DFT results

Calculations on intermetallic CoAg3Cu2 (#99) (at 4.5 GPa) with PBE (remark: doubtful) yield a largest Co–ligand distance in the first coordination shell of 3.036 Å.
With r²SCAN, we obtain for LiAg2Sb (Fm-3m) a calculated electronic band gap of 0.00 eV.
With PBE, we obtain for the hafnium niobium nitride HfNbN2 (#187) a V/N of 13.1 Å3/atom.
Calculations on ordered Hg0.125Zn0.875Te (#6) with r²SCAN yield a me* of 0.10 m₀.
With PBE+U, we obtain for the strontium iron tantalum oxide SrFeTaO5 (#15) a formation energy of -2.93 eV/atom.
With PBE, we obtain for the copper tin oxide CuSn3O4 (#123) (on the lattice of CdSn3O4) a calculated electronic band gap of 0.00 eV.
With rSCAN, we obtain for CuAu-ordered In0.5Ga0.5Sb (+1% biaxial strain in the (001) plane) (remark: without LO-TO splitting) a highest phonon wavenumber at q = 0 (without LO–TO splitting) of 203 cm^-1.
With PET-OMat-S (machine-learned potential), we obtain for Fe2Co4CdSi (R-3m) a B0 of 179 GPa.
With rev-vdW-DF2, we obtain for ordered ReS0.5Se1.5 (#156) a formation energy of -0.16 eV/atom.
With r²SCAN, we obtain for the zirconium tantalum titanium silicide ZrTaTi6Si8 (#25) a formation energy of -0.48 eV/atom.
Calculations on perovskite AlCTi3 with PET-OMat-S (machine-learned potential) yield a V/N of 14.6 Å3/atom.
With r²SCAN, we obtain for ClNZr (#166) (-4.5% biaxial strain in the (0001) plane) a me* of 0.70 m₀.
Calculations on ordered PbZr0.5Ti0.5O3 (#25) (+1.6% biaxial strain in the (001) plane, other dimensions held) with PBEsol yield a calculated minimum vertical band gap of 2.290 eV.
With r²SCAN, we obtain for a 2D sheet of tin oxide SnO (+1.5% uniaxial strain along a shortest lattice vector) an ionisation energy of 5.76 eV.
Calculations on intermetallic Au5Cu (#155) with PET-OMAD-S (machine-learned potential) yield a formation energy of 0.00 eV/atom.
With AM05, we obtain for intermetallic Ti2AlCu (#99) a V/N of 14.9 Å3/atom.